DFT results

When the (100) face of YbRu2Ge2 in I4/mmm, #139 (8.4 Å film) is calculated with DFT (PBEsol), the WF is 4.34 eV.
We ran vdW-DF-C09 on Rh_{Co} in LaCoAl in Pbcm, #57 (1 in 8) (remark: doubtful: it includes the strain energy of another functional's geometry) and found that its substitution energy E_sub is -1.22 eV.
We ran r2SCAN meta-GGA on a neutral Si vacancy (site 1 of 3) in Ru6GeSi5 in Pmmm (24-atom cell) and found that its mean outward relaxation of the nearest neighbours around the defect is 0.035 Å and its greatest distance moved by any host atom is 0.088 Å.
When Bi substituting for Hf in HfPtSi in Pnma (1 in 8) is calculated with DFT-LDA, the calculated energy gap between occupied and unoccupied states is 0.000 eV.